## Pd5Mn (Cmmm)
optB86b-vdW results
enthalpy of formation: -0.1 eV/atom

## orthorhombic As<sub>2</sub>CaSrZn (Cmc2<sub>1</sub>, No. 36)
r2SCAN+SOC results
remark: doubtful: it includes the strain energy of another functional's geometry
enthalpy of formation: -1.2 eV/atom

## orthorhombic B<sub>4</sub>V<sub>3</sub>Zr (Pmm2, No. 25)
PET-OMat-S (machine-learned potential) results
enthalpy of formation: -0.7 eV/atom

## triclinic AlPS<sub>2</sub>Se<sub>2</sub> (P1, No. 1)
PET-OMAD-S (machine-learned potential) results
enthalpy of formation: -0.5 eV/atom